- PbIr2S6 (P-31m): SevenNet-l3i5 (machine-learned potential) (remark: without LO-TO splitting) top optical phonon 410 cm-1
- Ni$_2$Ag$_2$In$_5$Bi (P3m1): SevenNet-0 (machine-learned potential) (remark: without LO-TO splitting) top optical phonon 169 cm-1
- Ba$_3$Bi$_4$O$_9$ (R32): MACE-MPA-0 (machine-learned potential) (remark: without LO-TO splitting) top optical phonon 618 cm-1
- Sr$_2$ScTaO$_6$ (P4/mmm): PBEsol (remark: without LO-TO splitting) top optical phonon 801 cm-1
- hcp Ru (P63/mmc), +1.6% biaxial strain in the (0001) plane, other dimensions held: PBEsol (remark: without LO-TO splitting) top optical phonon 254 cm-1
- PdCu$_4$In (F$\bar{4}$3m): MACE-MPA-0 (machine-learned potential) (remark: without LO-TO splitting) top optical phonon 310 cm-1
- CdAl$_2$SnO$_6$ (P$\bar{3}$m1): MACE-MPA-0+D3(BJ) (machine-learned potential) (remark: without LO-TO splitting) top optical phonon 803 cm-1
- Ca$_2$Co$_3$PdGe$_2$P$_2$ (C2): PET-OMat-S (machine-learned potential) (remark: without LO-TO splitting) top optical phonon 362 cm-1